First-principles data

When an O vacancy near the interface of amorphous Al2O3 on amorphous In3GaZn2O8 (2.6 Å into the amorphous In3GaZn2O8 from interface 1, at a site bonded to 3 In + 1 Zn) is calculated with HSE06 (remark: one site in one model; a metastable level; the glass itself may hold the carrier; the defect moves or rebonds away from this site; not converged with the cell's size; a lower structure may be missing; this method missed its lab check; includes rebonding), the ε_vert(+1→+2) − E_VBM(a-In3GaZn2O8) is 1.04 eV and the 1D configuration coordinate offset ΔQ, charge states +2/+1 is 8.1 amu^½ Å.